formula & space group & method & remark & formation energy per atom [eV atom⁻¹] \\
\hline
TiNbN2 & P4/mmm & DFT (PBEsol) & doubtful: it includes the strain energy of another functional's geometry & -1.77 \\